Simulation summary

r²SCAN predicts that Si: silicon with 2 B and 1 Pt added, and 1 Si removed, in charge state −2, structure b0d39d has an energy change from the start of -0.10 eV.
PBEsol gives SiC: 4H-SiC with 3 N added and 1 C removed, structure cfcb77 an energy change from the start of -1.53 eV.